W2SSe3 (P-3m1), pressurized to 1.5 GPa; GFN1-xTB (tight binding); V/N 17.9 A^3/atom
Mo3ReS5Se3 (P3m1), +0.8% (0001) biaxial strain; PBE+D3(BJ); V/N 18.4 A^3/atom